Simulation summary

Task: estimate the PBEsol+SOC result for Sr2PdAg [P4/mmm].
Answer: DOS within ~0.2 eV of EF 0.493 states/eV per atom and average vF 5.658 10⁵ m/s

Task: estimate the DFT (r2SCAN) result for CuV3 [Cmmm].
Answer: DOS within ~0.2 eV of EF 0.888 states/eV per atom, average vF 3.396 10⁵ m/s, ħω_p (directional average) 5.258 eV and bulk resistivity × MFP, directional mean 7.624 10⁻¹⁶ Ω m²

Task: estimate the r2SCAN+rVV10 result for BaCu2Si2N [I4/mmm].
Answer: DOS within ~0.2 eV of EF 0.291 states/eV per atom

Q: What does DFT-LDA give for WCu4 [I4/mmm] (remark: doubtful)?
A: The DOS within ~0.2 eV of EF is 0.449 states/eV per atom.

Task: estimate the DFT (PBEsol) result for GaCu3Mg4 [P4/mmm].
Answer: DOS within ~0.2 eV of EF 0.300 states/eV per atom

Q: What does DFT-LDA give for Mg2ScCu3 [P4/mmm] (on the lattice of Mg2ScPd3)?
A: The DOS within ~0.2 eV of EF is 0.430 states/eV per atom.

Q: What does HSEsol give for ZnNiY2Si2 [Pmm2] (5 GPa) (remark: doubtful: the cell's symmetry or starting geometry may have kept it from a lower structure)?
A: The DOS within ~0.2 eV of EF is 0.420 states/eV per atom.

Q: What does HSEsol give for Zr2Hf2P [P-3m1]?
A: The DOS within ~0.2 eV of EF is 0.661 states/eV per atom.